Simulation summary

We ran PBEsol on rock-salt MgO with 1 Hf for Mg and 1 Mg vacancy in 16 formula units (lowest arrangement found, stress-free, space group I4/mmm, pseudocubic axes a ≤ b ≤ c) (remark: the same calculation in PBEsol on the r2SCAN+rVV10 structure missed its lab check) and found that its optical permittivity along a is 3.31, its optical permittivity along b is 3.31 and its optical permittivity along c is 3.31.
We ran r2SCAN+rVV10 on a surface Zr atom (bonded to 6 O, and to F of the adsorbate; 1.3 Å below the adsorbate-free surface's top heavy atom; one of 2 alike) beside intact adsorbed BF3 on bare (-111) surface of monoclinic ZrO2 (adsorption density 0.75 nm⁻²) and found that its shortest bond length Zr-O is 2.10 Å, its longest bond length Zr-O is 2.20 Å and its bond length Zr-F (to the adsorbate) is 2.26 Å.
When interstitial O atom in the vicinity of the a-HfO2/a-In2O3 interface (2.3 Å into amorphous In2O3 from interface 2, bonded to 1 In + 1 O at charge +2 and to 3 In at charge -2, E_F at the VBM of amorphous In2O3, vs O2 molecules) is calculated with r²SCAN (remark: one site in one model; the defect moves or rebonds away from this site; not converged with the cell's size; its depth differs with its charge; not checked against measurements), the formation energy (charge -1) is 2.31 eV and the formation energy (charge -2) is 3.45 eV.
We ran LAK on r2SCAN geometries on BAs (F-43m) with C on 6.25% of the As sites (2.3×10²¹ cm⁻³) (periodic array of neutral dopants, at the undoped r2SCAN lattice, no spin-orbit coupling) (remark: not checked against measurements) and found that its calculated band gap of the undoped host is 1.719 eV.